First-principles data

We ran PBEsol on randomly placed Al vacancies in CoAl (space group Pm-3m) (6.1 per 100 lattice sites, or 12% of the Al sites, begun with parallel moments) (remark: not fully relaxed) and found that its typical nearest-neighbor distance d(Al–Al) is 2.76 Å, its typical separation of Al from its nearest Co neighbour is 2.40 Å and its typical nearest-neighbor distance d(Co–Co) is 2.74 Å.

When anti-site disordering in Sc2Al (space group P63/mmc, #194) (long-range order parameter S = 0.76, with 1 fully ordered and 0 fully disordered) is calculated with PBEsol, the typical nearest-neighbor distance d(Al–Al) is 3.20 Å, the typical separation of Al from its nearest Sc neighbour is 2.82 Å and the typical nearest-neighbor distance d(Sc–Sc) is 3.04 Å.

We ran PBEsol on antisite disorder in OsAl (space group Pm-3m) (long-range order parameter 0.75, where 1 is ordered and 0 random, begun with parallel moments) (remark: relaxed without spin) and found that its typical nearest-neighbor distance d(Al–Al) is 2.71 Å, its typical separation of Al from its nearest Os neighbour is 2.55 Å and its typical nearest-neighbor distance d(Os–Os) is 2.67 Å.